- NbTi2Si2C5 (P3m1), N substituting for C (next to 3 Si and 1 Ti), 1 in 15: r2SCAN+rVV10 density of states within about 0.4 eV of the Fermi level 0.332 states/eV per atom
- D019 MoCo₃, W_{Mo} center, sublattice concentration 1/6: HISS density of states within about 0.4 eV of the Fermi level 0.400 states/eV per atom, spin polarisation near the Fermi level 13.40 %, net spin moment of the cell 35.41 μB, largest spin moment on one atom 1.996 μB
- D03 Fe₃Ga, Au_{Fe} center (next to 4 Fe and 4 Ga), sublattice concentration 1/24: optPBE-vdW density of states within about 0.4 eV of the Fermi level 0.916 states/eV per atom, spin polarisation near the Fermi level -37.34 %, net spin moment of the cell 48.26 μB, largest spin moment on one atom 2.428 μB
- CaLaAg₄Si₄ (P4/mmm), Sb_{Si} center (site 1 of 2), sublattice concentration 1/16: DFT (r2SCAN) density of states within about 0.4 eV of the Fermi level 0.260 states/eV per atom
- Ag8CuIn5 (P3m1), Zn substituting for Ag (site 6 of 8), 12.5% Zn: OFR2 density of states within about 0.4 eV of the Fermi level 0.328 states/eV per atom
- Y₅Ga₂Sn (Fmmm): DFT (PBEsol) (remark: doubtful: it relaxed to a cell whose proportions differ from the given one's by over 8%) density of states within about 0.4 eV of the Fermi level 1.071 states/eV per atom
- CaCu₂P₂ (I4/mmm), Vac_{Cu}⁰ center, periodic cell with 25 atoms: DFT (r2SCAN) density of states within about 0.4 eV of the Fermi level 0.177 states/eV per atom
- CoAl₃ (P4₂/mnm): rMS-RPBEl density of states within about 0.4 eV of the Fermi level 0.299 states/eV per atom